Q: What does HSE06 hybrid DFT give for zircon-type bismuth vanadium tetraoxide ((001) in-plane biaxial strain of -1.6%)?
A: The computed band gap Eg is 3.6 eV.

Task: estimate the vdW-DF result for the Ir-Ni compound Ir5Ni (P4/mmm, no. 123) ((110) in-plane biaxial strain of +1%).
Answer: computed band gap Eg 0.0 eV

Task: estimate the HSE06 hybrid DFT result for AlB4N5 (R3m) (at 10 GPa).
Answer: computed band gap Eg 4.2 eV

Q: What does MS-PBEl give for Be2CdS2Se (Cmc21)?
A: The computed band gap Eg is 3.0 eV.

Task: estimate the r2SCAN meta-GGA result for stannic sulfide (Pnnm, no. 58) (lattice fixed to that of PbS2).
Answer: computed band gap Eg 0.4 eV
In experiments on SnS2 (P-3m1), the band gap is 2.1 eV (n-type).

Q: What does r²SCAN+SOC give for Heusler LuCu2In (Fm-3m)?
A: The computed band gap Eg is 0.0 eV.

Task: estimate the DFT (PBEsol) result for MgInAlSe3S (P1, no. 1).
Answer: computed band gap Eg 1.9 eV

Q: What does vdW-DF-cx give for the Cu-Sn compound CuSn2 (Fm-3m, no. 225) (lattice fixed to that of IrSn2)?
A: The computed band gap Eg is 0.0 eV.

Q: What does HSE06 hybrid DFT give for MnZnSi (I4/mmm)?
A: The computed band gap Eg is 0.0 eV.

Task: estimate the DFT (PBEsol) result for the Ru-Cu-Al compound Ru2CuAl (P4/mmm, no. 123).
Answer: computed band gap Eg 0.0 eV

Q: What does LAK give for Ba4Hf3PbO12 (P4/mmm)?
A: The computed band gap Eg is 1.3 eV.

Q: What does MS-PBEl give for Ba4BiTe2I (I4/mmm, no. 139)?
A: The computed band gap Eg is 0.9 eV.

Q: What does HSE12s give for Cs2GeF4Br2 (I4/mmm)?
A: The computed band gap Eg is 5.6 eV.

Task: estimate the DD-r²SCANH result for double perovskite Ba2LuSbO6.
Answer: computed band gap Eg 6.4 eV

Task: estimate the r²SCAN+rVV10 result for InGaTe2 (P3m1) (+2.4% biaxial strain in the (0001) plane, other dimensions held).
Answer: computed band gap Eg 0.2 eV

Q: What does HSE06 hybrid DFT give for TlGaSSe (C2/m) (+3% uniaxial strain along [100])?
A: The computed band gap Eg is 1.1 eV.